Co8Sn [I4/mmm] (element: Sn) was studied in DFT-r2SCAN, where its ¹¹⁹Sn IS range over all sites equals 0.00 mm/s and its ¹¹⁹Sn quadrupole splitting equals 0.02 mm/s.